Calculated properties

Nb2AlC MAX phase(10-10) surface, slab thickness = 8.0 Å; DFT (PBEsol); mean distance to the nearest neighbour 2.281 Å; distance between the film's outermost nuclei 6.891 Å; shortest distance between two atoms 2.124 Å
ordered Li4Si0.5Ge0.5O4 [Amm2]; MACE-MPA-0 (machine-learned potential); shear modulus (Hill average) 52.12 GPa; Young's modulus (Hill average) 130.7 GPa; highest zone-centre vibration of the computed cell 856.7 cm⁻¹; energy of mixing from Li4GeO4 and Li4SiO4 in the Cmcm structure 1.610 meV/atom; Poisson's ratio (Hill average) 0.253; longitudinal speed of sound in a polycrystal 7.679 km/s
SrMgScCd, thin (110)-oriented layer, ≈8 Å thick, Sr → Ca substitution at the outermost Sr sites; DFT-LDA; mean distance to the nearest neighbour 2.986 Å; height between the outermost atoms 5.609 Å; distance from a replaced site to the nearest atom of the rest of the film 3.270 Å
2H-tungsten diselenide, neutral W vacancy (V_W), 24-atom supercell; DFT (PBEsol) (remark: doubtful: the moment doesn't fit the electron count, so bands are partly filled on this k-mesh); net spin moment of the cell 0.738 μB; largest spin moment on one atom 0.097 μB
HfSnS2Te2 [P3m1], under -0.5% of biaxial strain in the (0001) plane; PBE+D3(BJ); lattice constant a 3.774 Å; lattice constant c 12.71 Å
ordered Sn0.5Si0.5O2(010) surface [Cmmm], slab thickness = 9.7 Å; HSE06@PBE; calculated band gap 3.06 eV
Hf2VS3Te3 [Cm], 2D slab, 1 monolayer; rev-vdW-DF2 (remark: doubtful: the average over energy may be far from the value at the Fermi level itself, and can even change the other way); density of states within about 0.2 eV of the Fermi level 0.713 states/eV per atom
ordered GaAs0.2Sb0.8 [Cm]; PET-OMAD-S (machine-learned potential); formation energy -0.15 eV/atom
WMo3Te8 [Pm], Se substituting for Te (site 1 of 8), 1 in 16; r2SCAN+D3(BJ); lattice constant a 6.300 Å; lattice constant b 3.470 Å; lattice constant c 14.12 Å; mean distance from the doped site to its 3 nearest neighbours 2.525 Å; change in volume per atom -0.791 %
ordered Ba0.5Sr0.5TiO3 [P4/mmm], neutral Ti vacancy (V_Ti), pure-element reservoirs, 30-atom supercell; DFT (PBE); formation energy 14.18 eV
4H-SiC [P63mc], (10-10) surface, 5.3 Å film, hydrogen-capped; DFT (PBEsol); ionization energy 5.09 eV
ordered Zr0.25Hf0.75N [C2/m]; MACE-MPA-0 (machine-learned potential); formation energy -1.81 eV/atom
ordered Mg0.2Zn0.8Se0.6Te0.4 [Cm]; DFT-LDA; calculated widest gap near the Fermi level 1.152 eV; calculated gap between filled and empty levels 1.152 eV
AlInO3(11-20) surface [R3c], slab thickness = 7.7 Å; DFT (PBEsol); electron affinity 4.85 eV
vanadium nitride(10-10) surface [P6_3/mmc], slab thickness = 9.5 Å; r2SCAN meta-GGA; work function 4.23 eV; vs expt.: VN (Fm-3m): work function = 3.56 eV
Pb2AlNbO6 [P4/mmm], F substituting for O (next to 2 Al), 8.33% F; DFT (PBE); calculated widest gap near the Fermi level 1.490 eV; calculated gap between filled and empty levels 0.000 eV